Task: estimate the rev-vdW-DF2 result for the reaction Al(CH3CH(CH2)CH3)2(acac)* → Al(CH3CH(CH2)CH3)2* + acac* on Al-terminated RuAl(100) (acac: acetylacetonate) (remark: this method missed its lab check; a lower path, on which other bonds change too, may exist; a much lower path may exist; no saddle, and the path may rise further).
Answer: E_a along the proposed path (from the adsorbed reactant) 2.52 eV and barrier along the proposed path, relative to the gas-phase reactant -0.39 eV

Q: What does r2SCAN give for H interstitial in an amorphous In-Ga mixed oxide (In:Ga = 1:2 by moles of metal) (mean over O sites bonded to 1 In + 3 Ga) (remark: a learned potential made the glass; not checked against measurements)?
A: The energy relative to the average O site, charge +1 is 0.23 eV.

Q: What does r2SCAN give for a N substitutional on O next to the H interstitial in monoclinic hafnia (P2_1/c) (on the O site with 3 Hf neighbours at a mean 2.08 Å, net spin 0 μB at charge +2 and 1 μB at charge +1) (remark: one charge is never the lowest (negative U); one vibration describes it poorly; the host also self-traps holes; such barriers missed their lab check, and real ones can be far lower)?
A: The height of the crossing point above the initial-state minimum in the configuration coordinate diagram, hole capture at q = +1 is 0.46 eV.

Q: What does HSE06 give for interstitial Mo in diamond cubic Si (Fd-3m) (charge +1, spin 1/2, about C3v symmetry, nucleus: Si with 4 Si at 2.35 to 2.36 Å, 4.5 Å from the atom with the most spin, mean of 6 alike) (remark: sensitive to the k-mesh; the isotropic part lacks core polarization)?
A: The isotropic hyperfine constant a(²⁹Si) is 4.65 MHz and the axial component b of the ²⁹Si hyperfine tensor (A∥ = a + 2b) is 0.32 MHz.

Task: estimate the vdW-DF2 result for MeCHO adsorbed on bare W(110) (coverage 0.88 per nm², intact) (remark: the same calculation in r2SCAN+rVV10 missed its lab check).
Answer: adsorption energy, negative when adsorption is favourable -1.37 eV

Q: What does HSE06 ΔSCF on r²SCAN+rVV10 geometries give for a Mo atom (bonded to 6 F) of gaseous molybdenum hexafluoride (MoF6) (isolated molecule) (remark: its lab check passed, but lacked some of these elements; functionals disagree widely; less sure for a transition metal in a compound)?
A: The core-level Mo 3d5/2 binding-energy shift (relative to Mo bonded to 6 C in gaseous hexacarbonylmolybdenum) is 9.98 eV.

Q: What does DD-RSH-CAM give for a Gd substitutional on Si in α-quartz silica (P3_221) (remark: this method missed its lab check)?
A: The minimum stable charge state is -1 e.

In experiments on Mo (Im-3m), the mean surface energy is 1.96 J/m² (solid at melting point).
Q: What does r²SCAN+rVV10 on rescaled PBEsol geometries give for a (901) slab of Mo (molybdenum) (Im-3m) (unreconstructed, vicinal to (100)) (remark: not checked against measurements)?
A: The E_surf is 3.83 J/m2.

Q: What does optB88-vdW//rev-vdW-DF2 give for the bond scission of adsorbed Ir(CH2CHCH2)(CO)3 that gives Ir(CH2CCH2)(CO)3* and H* on iridium (211) (remark: the same calculation in rev-vdW-DF2 missed its lab check; it probably has a faster way to split)?
A: The forward barrier E_a,fwd, referenced to the adsorbed reactant is 0.05 eV and the E_a,app (from the gas-phase reactant) is -3.78 eV.

Q: What does LAK on r²SCAN geometries give for an O atom (neighbours Zn at 1.97 Å (which has 4 O), In at 2.07 Å (5 O), In at 2.09 Å (5 O); 2.4 Å from the defect) at an O vacancy (charge +1; the missing O was bonded to 2 In, 1 Ga and 1 Zn; nearest metals Ga at 1.5 Å, Zn at 2.0 Å, In at 2.1 Å, In at 2.6 Å and Zn at 3.3 Å) in a-InGaZnO4 model prepared by cooling at 3 K/ps (remark: not checked against measurements; a learned potential made the glass; this form is never the stable one in HSE06)?
A: The contact hyperfine parameter for O-17 is -34.0 MHz, the principal value of A(¹⁷O) with the smallest magnitude is -27.6 MHz, the principal value of A(¹⁷O) with the second-largest magnitude is -27.8 MHz and the ¹⁷O hyperfine principal value (largest in magnitude) is -46.7 MHz.

Task: estimate the HSE06-D3(BJ)//r²SCAN+rVV10 result for the reaction O-H* + Sn(NMe2)4 → O-Sn(NMe2)3* + HNMe2 (first ligand exchange) on hydroxylated rutile SnO2(110), with 4.7 terminal OH and 4.7 bridging OH per nm² (1.29 nm² cell) (remark: not checked against measurements; sensitive to the slab's thickness).
Answer: E_ads of the unreacted molecule (negative = bound) -1.13 eV

Q: What does r²SCAN+rVV10 give for H2 adsorbed on a full inhibitor layer of ethanol (bound by EtOH → C2H5O* + ½ H2; 5.7 per nm²) on pristine Ru(0001) (1.57 nm² cell) (remark: includes a rearrangement of the surface; the adsorbed molecule has a nearly broken bond)?
A: The supercell dipole moment change due to adsorption, positive when the positive end points to the vacuum is 0.00 e Å, the ΔΦ is 0.00 eV, the ZPE correction to E_ads is 0.08 eV and the entropy change upon adsorption within the harmonic approximation, T = 250 °C, p = 1 bar is -113 J/(mol K).

Q: What does PBEsol on HSE06 geometries give for a P self-interstitial in zinc-blende gallium phosphide (charge 0, spin 1/2, about Cs symmetry, nucleus: P with 4 Ga at 2.36 to 2.39 Å, 3.12 Å from the atom with the most spin, mean of 2 alike) (remark: the isotropic part lacks core polarization; in a test radical the isotropic part was over 25% off the all-electron value)?
A: The ³¹P isotropic hyperfine interaction a_iso is 118 MHz and the b(³¹P) (A∥ = a + 2b) is 7.23 MHz.

Q: What does r²SCAN with HSE06 band edges give for a P substitutional on Ga in β-gallium(III) oxide (C2/m) (on the 4i site with 4 O neighbours at a mean 1.85 Å, with the pure elements as reservoirs) (remark: not checked against measurements)?
A: The energy of defect formation with the Fermi level at the gap centre is -1.74 eV and the thermodynamically stable charge state at E_F = E_VBM + E_g/2 is 2 e.

Q: What does r²SCAN+rVV10//rev-vdW-DF2 give for SiH2(ads) → SiH(ads) + H(ads) on Si-terminated tetragonal MoSi2(112) (remark: not checked against measurements; the surface itself rearranges)?
A: The reaction energy at infinite separation of the adsorbed species is -0.29 eV.

Q: What does r²SCAN with a full core hole give for an O atom (neighbours Zn at 2.01 Å (which has 4 O), In at 2.17 Å (6 O), Zn at 2.34 Å (5 O), In at 2.43 Å (6 O), In at 2.48 Å (6 O)) in amorphous InGaZnO_x (In/Ga/Zn molar ratio 5/1/3) (defect-free, quenched sample 2, rearranged to a lower form, 1 eV broadening, energy scale calibrated to ZnO's measured peak) (remark: such values missed their lab check; a learned potential made the glass)?
A: The oxygen K-edge XAS onset (0.25 Mb cross-section threshold) is 531.34 eV, the O K-edge XAS centroid (528–548 eV) is 537.97 eV, the energy of the 1st of 3 peaks in the oxygen K-edge X-ray absorption spectrum is 533.1 eV, the O K-edge NEXAFS peak energy (2nd peak out of 3) is 537.4 eV and the O K-edge XANES peak position (peak 3 of 3) is 543.8 eV.